Simulation summary

Rb2LuInBr6 (P1); r²SCAN+rVV10; E_form -1.78 eV/atom
Sr3Bi2Fe2O9 (Aem2); r²SCAN+U; E_form -2.19 eV/atom
Mg3SbAs (R-3); r²SCAN+rVV10; E_form -0.57 eV/atom
TaNF (P-6m2); r²SCAN; E_form -2.08 eV/atom
BaPbSi2O6 (Cmcm); r²SCAN; E_form -2.82 eV/atom
Th2V4O13 (I4/mmm); r²SCAN; E_form -3.00 eV/atom
ZnCoCr4S8 (F-43m); r²SCAN; E_form -1.01 eV/atom
Ba2Eu2Sb2O (I4/mmm); GGA-PBE; E_form -1.64 eV/atom
NaCrSi2O6 (C2/c); r²SCAN+U; E_form -2.83 eV/atom
Zn7N4I2 (F-43m); GGA-PBE; E_form 0.03 eV/atom
KCd4Bi3 (R-3m); r²SCAN; E_form -0.16 eV/atom
K2FeF6 (C2/m); r²SCAN; E_form -2.71 eV/atom
La3OsI3 (P21/m); GGA-PBE; E_form -1.08 eV/atom
AgBiSe2 (P-3m1); r²SCAN+rVV10; E_form -0.30 eV/atom
La2TlGe2 (P4/mbm); GGA-PBE; E_form -0.72 eV/atom
NaCu2Ni2Te3 (P-6m2); r²SCAN; E_form -0.24 eV/atom
Fe3TiO6 (P1); r²SCAN+U; E_form -2.12 eV/atom
RbPrO2 (R-3m); r²SCAN; E_form -2.77 eV/atom
WMn2B4 (Immm); GGA-PBE; E_form -0.41 eV/atom
LaNiMn2O6 (Immm); r²SCAN; E_form -2.27 eV/atom
MnSe2O5 (Pbcn); r²SCAN+U; E_form -1.24 eV/atom
FeScO3 (R-3); r²SCAN+U; E_form -2.77 eV/atom
Rb5Ni2Pd3F15 (P4/mmm); r²SCAN+U; E_form -2.34 eV/atom
SrCdO2 (Pmmn); HSE; E_form -1.89 eV/atom
RbAlH2 (Cmcm); r²SCAN; E_form -0.25 eV/atom
BeP2O4F4 (I-42d); r²SCAN+rVV10; E_form -2.74 eV/atom
Cr2VO5 (Cmcm); r²SCAN+U; E_form -2.36 eV/atom
KBC7 (P-6m2), without spin polarization; r²SCAN; E_form -0.13 eV/atom
Ba2La3Ti3O12 (P4/mmm); GGA-PBE; E_form -3.13 eV/atom
Mg2IrSn2 (Pn-3m); GGA-PBE; E_form -0.12 eV/atom
HfPt2Zn (Fm-3m); r²SCAN; E_form -0.92 eV/atom
Cs4Sn3Br12 (R-3m); r²SCAN+rVV10; E_form -1.39 eV/atom